## Pb5SnS3Se3 (#8)
PET-MAD-S 1.6 (machine-learned potential) results
minimum optical phonon frequency ω_min at the Γ point (imaginary modes negative): 13.77 cm⁻¹